Simulation summary

Crystal  Space group  System  Functional  Result
Sn₂Te₅  C2/m  -  DFT (PBEsol)  mean atomic volume 33 Å³/atom
Heusler TiPd2Sn  Fm-3m  Co substituting for Pd, 1 in 16  hybrid DFT (HSE06)  mean density of states in a window of roughly ±0.4 eV centred on E_F 0.399 states/eV per atom